Calculated properties

compound; symmetry; case; method; remark; ⁹¹Zr anisotropic hyperfine coupling constant b (A∥ = a + 2b) [MHz]
monoclinic zirconium(IV) oxide; No. 14; substitutional nitrogen impurity at the oxygen site next to a substitutional scandium impurity at the zirconium site, charge -1, spin 1/2, on the O site with 4 Zr at a mean 2.21 Å, about C1 symmetry, nucleus: Zr with 6 O at 2.09 to 2.25 Å and 1 N at 2.21 Å, 2.21 Å from the atom with the most spin; PBEsol on HSE06 geometries; "this charge is never the stable one; the isotropic part lacks core polarization"; 0.50